Calculated properties

[mBEEF] Ta7Mo (Pmmm): density of states within about 0.4 eV of the Fermi level = 1.157 states/eV per atom
[N12] Ti3VWC5 (R3m): density of states within about 0.4 eV of the Fermi level = 0.387 states/eV per atom
[r2SCAN] CmCl3(0001) surface (P6_3/m), d_slab = 8.2 Å: electron affinity = 4.0 eV
[r2SCAN] Ti15VMo8Co8 (F-43m): lattice constant a = 12.16 Å
[PET-OMat-S (machine-learned potential)] Cr4N (Fdd2): volume = 10 Å³/atom
[HSE06] La4Ni3Pb4 (R3), Sr replacing La (Sr_La) (7-fold site), 1 out of 12: substitution energy = 0.5 eV
[LDA] alpha-BeO, P replacing O (P_O), with 6.25% phosphorus: theoretical widest gap near the Fermi level = 4.270 eV, theoretical gap between filled and empty levels = 0.327 eV; vs expt.: undoped BeO (P63mc): band gap = 10.6 eV
[r2SCAN] InCrO3 (R-3), (0001) surface, 9.4 Å film: theoretical band gap = 1.3 eV
[r2SCAN] Ti3Ru2Au (P4/mmm): lattice constant a = 3.058 Å, lattice constant c = 9.852 Å, density = 9.781 g/cm³, mean distance to the nearest neighbour = 2.682 Å, shortest distance between two atoms = 2.645 Å
[HSE06] Zn3Ga2Ge3N8 (P-4), P replacing N (P_N) (next to 1 Ga, 2 Ge and 1 Zn), 1 out of 16 (remark: doubtful: it includes the strain energy of another functional's geometry): substitution energy = 1.9 eV
[PBEsol+DMFT] ZrMnPt2(100) surface (I-4m2), d_slab = 7.8 Å: largest lasting moment of a d shell in the paramagnet = 3.818 μB, largest instantaneous moment of a d shell = 3.911 μB
[vdW-DF2] AlPO4 (Cmcm), As substituting for P, 1 in 8 (remark: doubtful: it includes the strain energy of another functional's geometry): substitution energy = 4.3 eV
[r2SCAN] PbGe2Br6 (C2/m) (remark: doubtful: it includes the strain energy of another functional's geometry): formation energy = -0.8 eV/atom
[PBEsol] RuFeRhGa (F-43m): lowest optical phonon at the zone centre (negative if imaginary) = 206.7 cm⁻¹
[GAM] MgMnAu2 (P4/mmm), Re replacing Mn (Re_Mn), 1 out of 8 (remark: doubtful): density of states within about 0.4 eV of the Fermi level = 0.451 states/eV per atom, spin polarisation near the Fermi level = -15.64 %, net spin moment of the cell = 29.02 μB, largest spin moment on one atom = 4.107 μB
[r2SCAN] trirutile NiTa2O6, Re replacing Ni (Re_Ni), 1 out of 4: net spin moment of the cell = 7 μB, largest spin moment on one atom = 1.677 μB